Simulation summary

Compound & System & Functional & Remark & Energy of the activated complex relative to the reactant in the gas phase [eV] \\
\hline
reaction Ru(Me-amd)2(CO)2* → Ru(Me-amd)(CO)2* + Me-amd* on Ru(10-15) precovered with 11.8 H per nm² & 1.69 nm² cell, Me-amd: N,N'-dimethylacetamidinate & r2SCAN+rVV10//rev-vdW-DF2 & the same calculation in rev-vdW-DF2 missed its lab check on clean surfaces' barriers; the barrier may be far too high, as the path may not begin at the reactant's lowest pose; the saddle has no imaginary mode on a rigid slab; any barrier to entering the layer is left out & -4.45 \\
HCOOH* dissociating to CHOH* + O* on Rh(111) at 2.5 Me-amd/nm² & 1.57 nm² cell, Me-amd: N,N'-dimethylacetamidinate & RPBE//rev-vdW-DF2 & the barrier may be too high, as the path starts above the reactants' lowest state; any barrier to entering the layer is left out & 1.43 \\
Si$_{2}$H$_{6}$(ads) → 2 SiH$_{3}$(ads) on Mo(110) with 8.9 preadsorbed Cl atoms per nm² & lateral cell area: 1.12 nm² & r2SCAN+rVV10//rev-vdW-DF2 & the same calculation in rev-vdW-DF2 missed its lab check on clean surfaces' barriers; the layer rearranges into a higher form than its reference, and a lower one may exist; any barrier to entering the layer is left out; only an estimate, as no saddle converged & 0.86 \\